Si [Fd-3m, No. 227], ordered alloy with Zn substituting for 1 of 16 Si atoms, neutral Si<sub>15</sub>Zn supercell, space group F-43m, (111)[11-2] shear, all other stress components relaxed / r2SCAN meta-GGA / true shear stress (at 21% shear strain): 6.75 GPa / true shear stress (at 24.5% shear strain): 7.24 GPa / true shear stress (at 28% shear strain): 7.65 GPa / true shear stress (at 31.5% shear strain): 7.99 GPa / true shear stress (at 35% shear strain): 8.03 GPa / true shear stress (at 38.5% shear strain): 7.85 GPa
AlN [P63mc], ordered alloy with Ge on 1 of 8 Al sites, wurtzite structure, neutral Al7GeN8 cell of symmetry P3m1, in shear on (10-10) along [-12-10], other stresses relaxed / r2SCAN meta-GGA (remark: run without spin, though a magnetic state lies lower at the highest stress) / true shear stress (at 1.4% shear strain): 0.50 GPa / true shear stress (at 2.4% shear strain): 1.40 GPa / true shear stress (at 3.5% shear strain): 2.41 GPa / true shear stress (at 7% shear strain): 5.98 GPa / true shear stress (at 10.5% shear strain): 9.50 GPa / true shear stress (at 14% shear strain): 12.6 GPa